Computed values

Ti2Zn3Al3 (space group P4mm) | r²SCAN | bulk elastic modulus: 115 GPa